Calculated properties

| Crystal | Symmetry | Method | Remark | Compression modulus [GPa] |
|---|---|---|---|---|
| Ca3ZnO | Pm-3m | MACE-MPA-0 (machine-learned potential) | - | 45 |
| InMnAsSe | R3m | DFT (r2SCAN) | not the ground state | 55 |